Simulation summary

Formula	Space group	System	Functional	Remark	Result
elementary step cyclo[CH(SiCl)CHCHCHCH]_ads → Cp_ads + SiCl_ads at the silicon-terminated TaSi2(10-12) surface	-	-	RPBE//rev-vdW-DF2	-	activation barrier relative to the adsorbed reactant 0.61 eV
single layer of SnS-type SnSe	-	at +2% strain along the armchair axis with the other axis held, uniform polarization reversal at fixed lattice	r2SCAN+rVV10	not checked against measurements	energy barrier for polarization reversal 97.75 meV per 4-atom cell
amorphous InGaZnO4 with 6.9 OH per nm²	-	surface Zn atom (bonded to 4 O; 2.6 Å below the adsorbate-free surface's top heavy atom) beside intact adsorbed ZrCl4, coverage 0.86 per nm²	PBEsol ΔSCF on r2SCAN+rVV10 geometries	its lab check passed, but had no case like this; one small patch, and a learned potential made the glass; the surface is metastable, as it has a lower form; its calibration, in a metal, may not carry over; a bond of the surface opens	Zn 2p3/2 binding energy (referenced to the vacuum level of the adsorbate-free surface, calibrated to one measured line) 1025.64 eV
amorphous AlF3	-	reaction Al* + 3 F* + HNMe2(g) → Al vacancy + AlF2(NMe2)(g) + HF(g) at a top Al atom (originally bonded to 5 F), 1.39 nm² cell	rev-vdW-DF2//r2SCAN+rVV10	r2SCAN+rVV10 missed its lab check on which materials etch; one site of one small amorphous model	overall reaction energy per removed atom 4.53 eV
amorphous InGaZnO_x (In/Ga/Zn molar ratio 3/1/1)	-	O atom (neighbours Ga at 1.83 Å (which has 4 O), Zn at 2.02 Å (4 O), In at 2.22 Å (5 O), In at 2.41 Å (6 O); 3.08 Å from the defect) at an O vacancy (charge +2; the missing O was bonded to 2 In, 1 Ga and 1 Zn; nearest metals Zn at 2.1 Å, In at 2.5 Å, In at 2.5 Å, Ga at 2.7 Å and In at 3.5 Å)	LAK with a full core hole on r2SCAN geometries	such values missed their lab check; a learned potential made the glass; includes a lasting rearrangement of the glass	shift in the O K-edge absorption threshold with respect to the same atom without the defect 0.23 eV; O K-edge absorption centroid shift relative to the same atom without the defect -0.24 eV
gas-phase dissociative electron attachment e⁻ + SnMeCl → SnCl⁻ + CH3	-	-	ωB97M-V//ωB97X-D3(BJ)	not checked against measurements	thermochemical threshold Eth(0 K) 1.07 eV
Eu-doped polar orthorhombic Hf0.5Zr0.5O2 (Pca2₁) with Eu on 6.25% of cation sites and charge-compensating vacancies on 1.56% of O sites	-	stress-free, one quasi-random Hf15Zr15Eu2O63 cell	r²SCAN	not checked against measurements	average ion-clamped dielectric constant ε∞ 4.82
CHNH2(ads) → CHNH(ads) + H(ads) on HfN(100) with mixed Hf/N termination	-	-	harmonic transition-state theory on RPBE//rev-vdW-DF2	the program warned about an electronic state	log10(k_rev/s⁻¹) at 300 °C, per site at unit coverages -1.8
gas-phase reaction Ir(allyl)(cod) + NH3 → Ir(NH2)(cod) + propene	-	cod: 1,5-cyclooctadiene	ωB97M-V//PBE0-D3(BJ)	not checked against measurements; the saddle lies below the separated products; the barrier from the reactants' complex may be much higher	one-step enthalpic barrier at 298 K, measured from the isolated reactants 63.2 kJ mol⁻¹; one-step Gibbs activation energy at 298 K and 1 bar with respect to the free reactants 110 kJ mol⁻¹; one-step Gibbs activation energy at 500 K and 1 bar with respect to the free reactants 143 kJ mol⁻¹; one-step Gibbs activation energy at 700 K and 1 bar with respect to the free reactants 175 kJ mol⁻¹
a bilayer of WSSe (Se-W-S from the bottom) on MoSe2 in AbA BcB stacking	-	sites lettered from the bottom, anions in capitals, strained to a common lattice	rev-vdW-DF2	not checked against measurements	valence-band maximum (VBM) vs. vacuum above the slab -5.900 eV; CBM energy referenced to the top-surface vacuum level -4.775 eV
OH-terminated amorphous Al2O3 (7.2 OH nm⁻²)	-	reaction [C2H5O]* + Mo(cht)(CO)3 → [C2H5O]Mo(cht)(CO)2* + CO (Mo(cht)(CO)3 = tricarbonyl(cycloheptatriene)molybdenum) at a full inhibitor layer of ethanol (bound by EtOH + OH* → C2H5O* + H2O; 5.4 per nm²), 1.11 nm² cell, gas at 10 Pa	transition-state theory on r2SCAN+rVV10	not checked against measurements; a spectator ligand has slipped on or left its metal; an unconfirmed saddle; one patch of a glass that a learned potential made; the separated products may be too high; the slab has a lower form; with estimated vibrations	log10 of the net turnover frequency in s⁻¹ at 150 °C, neglecting competing reactions -24.1; log10 of the net turnover frequency in s⁻¹ at 250 °C, neglecting competing reactions -20.0; log10 of the net turnover frequency in s⁻¹ at 350 °C, neglecting competing reactions -17.1
MoSi2	I4/mmm	free-standing 0.45 nm thick (110) film, 2 atomic layers	r²SCAN	-	relaxed interlayer distance between layers 1 and 2 from the top 2.170 Å
bare Co(0001)	-	F atom (in F5Mo; bonded to Mo) of reacted MoF6 (split into F5Mo (on Co) and F (on Co)), coverage 1.19 per nm²	r2SCAN on r2SCAN+rVV10 geometries	other products may be lower	ground-state Bader charge of F -0.56 e; F Bader charge (core-hole state, incl. hole charge) 0.03 e; core-hole-induced increase in the adsorbate's Bader electron count (overestimates CT) 0.88
vacuum-separated Hf0.5Zr0.5O2 (111) slab containing 5 cation planes and constructed from the non-centrosymmetric orthorhombic structure (space group Pca2_1)	-	polar axis c, Hf and Zr in alternate planes, with 4 × (O added as a peroxide) on each face per 45 Å² cell	r2SCAN+rVV10	not checked against measurements	polar displacement at the film centre normalised to bulk, projected on the bulk polarisation direction 74 %; abs. IP polar displacement, cations vs. anions, film center 0.217 Å; out-of-plane cation displacement relative to the anions at the slab centre (towards the positive face) 0.061 Å
amorphous In-Ga oxide (In:Ga = 3:1)	-	In atom (bonded to 6 O; 3.58 Å from the defect) at interstitial H (charge +1; as a hydroxyl; nearest metals In at 2.7 Å, In at 2.8 Å, In at 2.8 Å, In at 3.0 Å and In at 3.0 Å)	HSE06 on r2SCAN geometries	such values missed their lab check, which had only other elements; a learned potential made the glass; includes a lasting rearrangement of the glass; the sign means little, as η is near 1	quadrupole coupling constant C_Q of ¹¹⁵In 215 MHz
bare CoSi2(111), ending in a Si-Co-Si trilayer	-	O atom (in C5O5W; bonded to C; one of 5 alike) of reacted W(CO)6 (split into C5O5W (on Co and Si) and CO (on Co)), coverage 0.91 per nm²	r2SCAN on r2SCAN+rVV10 geometries	other products may be lower	ground-state Bader charge of O -1.11 e; spread of initial-state O 1s binding-energy shifts over like sites (maximum minus minimum) 0.33 eV
Al3Sc (scandium trialuminide)	Pm-3m	scandium-site titanium (TiSc)	PBEsol + defect scattering theory	not checked against measurements	residual resistivity per atomic percent in the dilute limit 2.26 μΩ cm per at.%
the gas-phase dissociative electron attachment e⁻ + GaCl2(dmae) → GaCl(dmae)⁻ + Cl	-	dmae: 2-dimethylaminoethoxo	PBE0-D3(BJ)//ωB97X-D3(BJ)	not checked against measurements	thermochemical threshold Eth(0 K) 2.61 eV
cubic perovskite strontium titanate	-	titanium-site yttrium (YTi)	DD-RSH-CAM	a lower state may be missing; a further charge may be stable; this method missed its lab check	lowest value of q among the stable charge states -1 e
the reaction Ti(N(CH3)2)2(NH)* → Ti(N(CH3)2)2* + NH* on N/Ti-terminated TiN(100)	-	-	harmonic transition-state theory on optB88-vdW//rev-vdW-DF2	the same calculation in rev-vdW-DF2 missed its lab check on barriers	decadic logarithm of the forward rate coefficient in s⁻¹ at 200 °C -14.4; decadic logarithm of the forward rate coefficient in s⁻¹ at 300 °C -9.7; decadic logarithm of the forward rate coefficient in s⁻¹ at 400 °C -6.4; log10(k_rev/s⁻¹) at 300 °C, per site at unit coverages 6.8
Sn at the Σ5 (210)[001] symmetric tilt grain boundary in fcc Rh	-	substituting for Rh, 6.19 solute atoms per nm²	r²SCAN	-	minimum Sn-Rh distance 2.81 Å; Bader charge of the Sn solute 0.73 e; increase in normal expansion over the pure, solute-free grain boundary 0.29 Å
beta-Ga2O3	C2/m	vacancy of Ga, charge -2, spin 1/2, on the Ga site with 4 O at a mean 1.84 Å, about Cs symmetry, nucleus: Ga with 4 O at 1.82 to 1.87 Å, 3.26 Å from the atom with the most spin, mean of 2 alike	DD-PBE0 on HSE06 geometries	the state is in doubt	⁶⁹Ga quadrupole coupling constant 15.1 MHz; net spin within the atom's Voronoi cell -0.001 electrons
ScCd7	Cmcm	r2SCAN structure, axes a < c < b	LAK + Boltzmann transport with a constant relaxation time	the same calculation in r2SCAN missed its lab check on Hall coefficients for a constant mean free path; the mean Hall coefficient's sign depends on the scattering that is assumed	ordinary low-field Hall coefficient RH for B ∥ a at 295 K (negative for electrons) -2.05 ×10⁻¹⁰ m³/C; weak-field ordinary Hall coefficient at 295 K with the magnetic field along the b axis -3.01 ×10⁻¹⁰ m³/C; ordinary Hall resistivity per unit field ρH/B at 295 K for weak B along c (negative for electron-like conduction) -3.78 ×10⁻¹⁰ m³/C; 295 K ordinary Hall coeff. (low field, avg. over directions, − for electrons, + for holes) -2.95 ×10⁻¹⁰ m³/C
H⁻ formation from gaseous AsH3 by electron-induced ion-pair dissociation, leaving AsH2⁺	-	-	r2SCAN-D4//ωB97X-D3(BJ)	not checked against measurements	thermochemical threshold Eth(0 K) 12.05 eV